First-principles data

DD-r2SCAN predicts that Nb substituting for Al (NbAl) in alpha-Al2O3 [R-3c] (in its lowest form at each charge) (remark: not checked against measurements) has a (+1/0) charge transition level above the VBM of 5.68 eV, a pressure coefficient of the energy separation from the VBM up to the (+1/0) level of 8 meV/GPa and a pressure coefficient of EC − ε(+1/0) of 42 meV/GPa.

r2SCAN+rVV10 predicts that the band of the symmetric N-H stretch of hydrogen-bonded NH2 bonded to Si (one mode per cell) at the reacting site after the step N-H* + HfCp(NMe2)3 → N-Hf(C5H5)(NMe2)2* + HNMe2 on (0001)-oriented β-Si3N4 with 6.0 NH2 and 6.0 NH surface species per nm² (1.5 nm² cell) (remark: such values missed their lab check in r2SCAN+rVV10; the product may have lower forms; rough for a hydrogen-bonded group) has a 0→1 transition wavenumber (Morse oscillator estimate) of 3271 cm⁻¹.

PBE0-D4//rev-vdW-DF2 gives gaseous YC12H42N3Si6 in the saturated vapor over solid Y2(C4H14NSi2)6 (C4H14NSi2 has SMILES C[SiH](C)[N-][SiH](C)C) (molecular crystal, space group P-1, 2 formula units per primitive cell) (remark: the same calculation in rev-vdW-DF2 missed its lab check on differences between like compounds; melting and decomposition are ignored; this method overstates metal-organics' vapor pressures, on average over tenfold) a mole fraction in the saturated vapor at a total pressure of 1 Torr of 1.

PBE0-D3(BJ) gives gaseous GeH2F2 a coordination bond length Ge-H, central atom to ligand of 1.518 angstrom, a coordination bond length Ge-F, central atom to ligand of 1.720 angstrom, an IAO atomic charge at the Ge centre of 1.31 e and a Q_Bader of the central Ge of 2.05 e.

PBE0-D3(BJ) predicts that the gas-phase reaction Cu(OiPr) → CuH + Me2CO has a transition-state imaginary wavenumber (magnitude) of 814 cm⁻¹, a transition-state C-H bond length (bond being broken) of 1.519 angstrom, a transition-state Cu-O bond length (bond being broken) of 1.945 angstrom and a length of the incipient Cu-H bond at the first-order saddle point of 1.600 angstrom.

DFT-HSE06 gives the N–F complex (NO–FO) in bixbyite In2O3 (in its lowest form at each charge) (remark: the supercell may bias an open shell's anisotropy; a charge isn't stable at this strain; not checked against measurements) a ΔEf at -2% biaxial strain in the (001) plane, lowest-energy defect orientation, q = +1, EF = E_VBM of 79 meV, a ΔEf at +2% biaxial strain in the (001) plane, lowest-energy defect orientation, q = +1, EF = E_VBM of -131 meV and a ΔE_form (-1% strain, uniaxial stress ∥ [110], q = +1, EF at VBM, most stable orientation) of 0 meV.

ωB97M-V//ωB97X-D3(BJ) gives the gas-phase dissociation HOF⁻ (in loosely held pieces) → OH + F⁻ (remark: not checked against measurements) a ΔE_diss(0 K) of 1.46 eV.

optB88-vdW//rev-vdW-DF2 gives Si adlayer on the Ru(10-15) surface (1.35 nm² cell) (remark: the surface itself rearranges; at best metastable in rev-vdW-DF2) an adlayer formation energy per adsorbate at 17.7/nm², with gaseous SiH4 and H2 as reference states of -0.83 eV.

r2SCAN on HSE06 geometries predicts that the vacancy–vacancy complex (VO–VO) in wurtzite ZnO (charge +1, spin 1/2, about C1 symmetry, nucleus: O with 4 Zn at 1.94 to 1.99 Å, 1.94 Å from the atom with the most spin, mean of 2 alike) (remark: this charge is never the stable one) has a ¹⁷O quadrupole coupling constant of -0.92 MHz and a ∫(ρ↑ − ρ↓) dV over the atom's Voronoi cell of 0.028 electrons.

a mean-field microkinetic model on RPBE//rev-vdW-DF2 (worse than guessing on published processes) gives thermal ALD of Al3Ti on Al-terminated Al3Ti(110) from Ti(N(CH3)2)2Cl2, then Al(C2H5)3 (doses: 10 Pa for 2 s then 100 Pa for 10 s, with 5 s purges) (remark: this model missed its lab check; growth from the precursor alone may be false; the model has no sink for the precursor's carbon, so any that stays limits growth; saturation is unsure, as dense layers rebuild the surface; no growth of Al3Ti; that may be false, as this functional puts deposition too far uphill; not yet steady) a net Al atom uptake per ALD cycle at 300 °C of 0.035 atoms/nm² and a net Ti atom uptake per ALD cycle at 300 °C of 0.00 atoms/nm².

ωB97X-D3(BJ) predicts that the gas-phase abstraction TS for Zn(C2H5)2 + H → Zn(CH3CH)(C2H5) + H2 (doublet path) has a r(C–H) for the bond being broken of 1.32 angstrom, a Mayer bond order for the C-H bond being cleaved of 0.51, a length of the forming H–H bond of 0.98 angstrom and a Mayer bond order (MBO) of the H–H bond being formed of 0.44.

rev-vdW-DF2//r2SCAN+rVV10 predicts that a full inhibitor layer of phenol (bound by phenol → C6H5O* + ½ H2) on bare W(110) (1.48 nm² cell, 2.7 molecules per nm²) (remark: r2SCAN+rVV10 missed its lab check on layers' densities and losses) has a mean reaction energy per molecule of -2.75 eV and a ΔE_rxn for re-adsorbing the most weakly bound molecule of -1.50 eV.

rev-vdW-DF2//r2SCAN+rVV10 gives the reaction Cl* + H* → HCl(g) (recombinative desorption) at neighbouring atoms of two dimers in one row (Si-Cl and Si-H) on otherwise clean Si(001)-2×1 with one P atom in the nearest like top site not bonded to the site (2.36 nm² cell) (remark: not checked against measurements) a ΔE_rxn (separated products) of 2.43 eV.

r2SCAN+rVV10 gives isolated Ni adatom on an unsupported 1T-PtSe2 monolayer (remark: not checked against measurements) a binding energy of the free neutral atom to the sheet (positive if bound) of 2.71 eV.

DFT-PBEsol gives ScCu2 [I4/mmm] (remark: not checked against measurements) a (ħω_p,a)² of 24.1 eV² and a (ħω_p,c)² of 17.0 eV².

DFT (LDA) predicts that a 5-layer stack of H-MoTe2 in AbA CaC AbA CaC AbA stacking (sites lettered from the bottom, anions in capitals) (remark: not checked against measurements) has a vacuum-aligned VBM (upper-side vacuum) of -5.034 eV and an E_CBM − E_vac (top side) of -4.256 eV.